Calculated properties

crystal; system; method; remark; molecular adsorption energy (negative if bound) [eV]
amorphous SiO2 surface bearing 4.1 OH groups per nm²; bis(2,4-dimethylpentadienyl)ruthenium adsorbed, simulation cell cross-section 1.45 nm²; rev-vdW-DF2//r²SCAN+rVV10; "not checked against measurements; one patch of a glass that a learned potential made; the slab has a lower form"; -1.14
a-Si3N4 (F: 4.3 nm⁻², NH: 4.3 nm⁻²); HfCl4 adsorbed, simulation cell cross-section 1.16 nm²; optB88-vdW//r²SCAN+rVV10; "not checked against measurements; one patch of a glass that a learned potential made; the slab has a lower form"; -0.99
bare W(110); "tetrakis(dimethylamido)hafnium adsorbed on a full inhibitor layer of methoxytrimethylsilane (bound by SiMe3(OMe) → SiC4H11O* + ½ H2; 2.7 per nm²), less one molecule per cell,, 1.48 nm² cell"; r²SCAN+rVV10; not checked against measurements; -1.11
clean Ru(0001) surface; "isopropoxodimethylaluminium adsorbed on a full inhibitor layer of acetylacetone (enol) (bound by Hacac → C5H7O2* + ½ H2; 2.5 per nm²), less one molecule per cell,, simulation cell cross-section 1.57 nm²"; r²SCAN+rVV10; not checked against measurements; -1.74